- In4P3As (Amm2, orthorhombic): DFT (PBE) mh* (harmonic average over directions) 0.108 m_0
- AlB3N4 (P-43m, cubic), +3% uniaxial strain parallel to [111]: GW (G₀W₀@PBEsol) computed direct band gap 4.983 eV